First-principles data

NaMoO3 (space group Pm-3m) (wavelength: 1064) was studied in PBEsol bands without spin, where its intraband plasma frequency ωp calculated from the electronic bands equals 5.21 eV, its screened plasma frequency from band theory equals 2.14 eV, its real part of the dielectric function at 1064 nm from the band structure equals -15.6 and its Im ε(λ = 1064 nm) from the electronic bands equals 2.1.